| Crystal | Space group | Case | lab value | Method | Remark | Result |
|---|---|---|---|---|---|---|
| Ag2Ta2O7 | Fd-3m | - | - | r²SCAN | the magnetic order is undecided | highest magnetic moment on any atom 0.74 Bohr magnetons; magnetization 0.16 T; magnitude of the spin polarisation P at the Fermi energy 54 %; energy change from FM to the most stable non-FM ordering 0.0 meV per magnetic atom |
| Zr₃₆ReAl₁₇C₁₈ | P-6m2, hexagonal | - | - | r²SCAN | the magnetic order is undecided | magnetic moment per atom 0.01 Bohr magnetons per atom |
| Co₂O₃ | I-4m2, tetragonal | - | - | r2SCAN+U+rVV10 | - | volume 11.5 Å³ per atom |
| Al₃SbTe₃(0001) surface | P-3m1, trigonal | - | - | r2SCAN+rVV10 | - | E_surf 0.10 J/m2 |
| Na2TiMoO6 | C2 | - | - | r²SCAN | - | calculated bandgap 3.07 eV |
| SrPt₅Si | P4/mmm, tetragonal | - | - | r²SCAN | - | magnetic moment per atom 0.00 Bohr magnetons per atom |
| Co₅Pt₄ | I4/mmm, tetragonal | - | - | r²SCAN | - | incompressibility 228 GPa |
| Cu₂B₂O₅ | P-1, triclinic | - | - | r2SCAN+U+rVV10 | - | modulus of rigidity 37 GPa; Young's modulus 99 GPa |
| ZrIrSb | F-43m | (331) surface | - | r²SCAN | may be polar | E_surf 1.89 J/m2 |
| AcSi | Cmcm, orthorhombic | - | - | r²SCAN | - | volume 29.0 Å³ per atom |
| ZrGaAlSi(110) surface | I-4m2, tetragonal | - | - | r²SCAN | - | E_surf 1.22 J/m2 |
| SiO₂(100) surface | I-42d, tetragonal | - | SiO2 (amorphous): mean surface energy 0.27 J/m² (surface enthalpy) | r²SCAN | perhaps lowered by a distortion | E_surf 1.68 J/m2 |